Calculated properties

A thin film exposing the (110) face of InAs (with a thickness of about 9 Å) was studied in HSE06@PBE, where its computed smallest direct gap equals 1.367 eV.
Within HSE06, Mg2GeSiN4 (space group Pc) is found to have a computed widest gap near the Fermi level of 4.816 eV and a computed gap between filled and empty levels of 4.816 eV.
Within revPBE, a thin film exposing the (110) face of FeN (with a thickness of about 9 Å) is found to have a computed band gap of 0.0 eV.
Within PBE, Mn substituting for Ru (site 6 of 7) in Ru7Ir3 (space group P3m1) (14.3% Mn) is found to have a density of states within about 0.4 eV of the Fermi level of 0.892 states/eV per atom.
Al substituting for Ga (4-fold site) in InGaO3 (space group P1) (1 in 6) was studied in PBE, where its substitution energy equals -2.6 eV.
Within r²SCAN+rVV10, the (101) Sc2Ba3O6 surface (space group I4/mmm) (4.0 Å thick layer) is found to have an electron affinity of 1.2 eV.
Within PET-OMat-S (machine-learned potential), a neutral Au-on-Li antisite defect (AuLi) (next to 8 Li) in AuLi3 (space group Fm-3m) (in the gold-rich limit, using a cell of 32 atoms) is found to have a formation energy of -1.3 eV.
Ga3InN4 (space group Pm) was studied in PET-OMat-S (machine-learned potential), where its volume equals 13 Å³/atom.
PtNi3Y4Sb4 (space group P-43m) was studied in SevenNet-l3i5 (machine-learned potential), where its transverse speed of sound in a polycrystal equals 2.134 km/s and its elastic Debye temperature equals 254.2 K.
the (11-20) Al2GaSb3 surface (space group P3m1) (4.3 Å thick layer) was studied in PBEsol, where its surface energy equals 0.5 J/m2.
Within optB88-vdW, the neutral Ge vacancy (VGe) (4-fold site) in RhLaGe3 (space group Fmm2) (+1.2% biaxial strain in the (110) plane of the ordered structure, 25-atom supercell) is found to have a density of states within about 0.4 eV of the Fermi level of 0.396 states/eV per atom.
Within PET-OMat-S (machine-learned potential), the neutral Br vacancy (VBr) in bromargyrite (AgBr) (in the silver-rich limit, using a cell of 32 atoms) is found to have a formation energy of 1.4 eV.
Within PBE, a two-dimensional (2D) nanosheet of MoW2Te2SSe3 is found to have a mean distance to the nearest neighbour of 2.542 Å, a height between the outermost atoms of 3.880 Å, a lattice constant a of 3.369 Å, a lattice constant b of 17.41 Å, a mean distance from S to its 3 nearest neighbours of 2.421 Å and a mean distance from Te to its 3 nearest neighbours of 2.731 Å.
Al3AsP2O12 (space group C2) was studied in PBE, where its density equals 2.692 g/cm³, its mean distance to the nearest neighbour equals 1.620 Å, its lattice constant a equals 8.871 Å, its lattice constant b equals 5.061 Å, its lattice constant c equals 11.26 Å and its β of the conventional cell equals 90.18 °.
the (010) PbTe surface (space group P6_3/mmc) (11.6 Å thick layer) was studied in r2SCAN, where its mean distance to the nearest neighbour equals 3.175 Å, its distance between the film's outermost nuclei equals 10.27 Å and its shortest distance between two atoms equals 3.137 Å.
the (010) MoWTa2N4 surface (space group Cm) (4.6 Å thick layer) was studied in BLYP, where its work function equals 3.0 eV.